Formula	Space group	System	Functional	Remark	Result
cubic RuSi	Pm-3m, No. 221	Nb diffusion via vacancies, substituting for Ru, as a complex with a vacant Ru site	r2SCAN	this method missed its lab check; may not be converged with the cell's size; an upper bound	E_a for diffusion at constant c_v 3.43 eV
amorphous In-Zn oxide (In:Zn = 2:1)	-	O atom (neighbours In at 2.05 Å (which has 5 O), In at 2.13 Å (4 O), In at 2.19 Å (5 O); 3.24 Å from the defect) at an O vacancy (charge 0; the missing O was bonded to 3 In and 1 Zn; nearest metals In at 2.0 Å, In at 2.1 Å, In at 2.5 Å, Zn at 2.8 Å and In at 3.0 Å)	r2SCAN with half a core hole	such values missed their lab check; a learned potential made the glass; it may ionize in a larger cell	O K-edge XANES onset shift (same atom, with defect minus without) -1.32 eV; change in oxygen K-edge X-ray absorption centroid energy from that of the same atom without the defect -0.07 eV
amorphous Ga-Zn-O with Ga:Zn = 5:1	-	undefected host, quenched structure no. 3	LAK ΔSCF on r2SCAN geometries	such values missed their lab check; a learned potential made the glass	average O 1s − Ga 2p core-level binding energy difference minus that of crystalline β-Ga2O3 -0.09 eV; change in mean BE(O 1s) − mean BE(Zn 2p) vs. crystalline ZnO -0.05 eV
wurtzite AlN co-doped with Zn (8.33% of cation sites) and Hf (8.33% of cation sites)	-	film orientation (0001), +1% biaxial strain, single quasi-random Al40Zn4Hf4N48 supercell, lowest unconstrained path located for switching 48 formula units	r2SCAN	not checked against measurements	ferroelectric switching barrier 75.2 meV per formula unit